Calculated properties

With r2SCAN meta-GGA, we obtain for orthorhombic ruthenium chromium molybdenum nitride (RuCr2MoN4) (Pmm2) an average DOS within approximately ±0.2 eV of the Fermi level of 0.589 states/eV per atom. Calculations on tetragonal Fe-Ni compound Fe2Ni (I4/mmm) (at 4.5 gigapascals) with DFT (PBEsol) yield an average DOS within approximately ±0.2 eV of the Fermi level of 0.801 states/eV per atom, a mean magnitude of the group velocity on the Fermi surface of 3.522 10⁵ m/s, a degree of spin polarisation around E_F of -0.71 % and a largest local magnetic moment (spin contribution) of 2.319 Bohr magnetons. Calculations on PdNi3Si2 (P-3m1) (at 6 GPa) with DFT (PBE) yield an average DOS within approximately ±0.2 eV of the Fermi level of 0.536 states/eV per atom. Calculations on orthorhombic InSbTe3 (Amm2) with DFT-LDA (remark: doubtful) yield an average DOS within approximately ±0.2 eV of the Fermi level of 0.230 states/eV per atom.